Calculated properties

| Compound | Symmetry | Case | Theory | Remark | IP [eV] |
|---|---|---|---|---|---|
| tetragonal BaCrO4 | I41/amd, #141 | (100) face, 7.8-Å-thick slab | DFT (PBEsol) | - | 6.89 |
| Mg3Sn5O8 | Cmm2 | sheet, 2 layers | DFT-LDA | doubtful | 4.68 |
| tetragonal SrTe2 | I4/mcm, #140 | (100) face, 3.5-Å-thick slab | mBEEF | - | 4.99 |
| tetragonal ordered Ga0.8Al0.2P0.8As0.2 | I-4m2, #119 | (100) face, 5.8-Å-thick slab | HSE06 hybrid DFT | - | 5.73 |
| rutile HfO2 | - | (001) face, 9.6-Å-thick slab | DFT (PBEsol) | - | 6.05 |
| monoclinic Ca2LaO6Sb | P21/c, #14 | (001) face, 16.5-Å-thick slab | r2SCAN+D4 | doubtful: the cells may differ in a second way, such as a distortion that only some of them made, so their differences needn't come from the stated change | 4.63 |
| half-Heusler ZrNiGe | F-43m | (110) surface, 8.2 Å film | HSEsol+SOC | - | 3.90 |
| trigonal ordered Rb0.5Na0.5PbAs | P3m1, #156 | (11-20) face, 8.5-Å-thick slab | r2SCAN meta-GGA | - | 3.40 |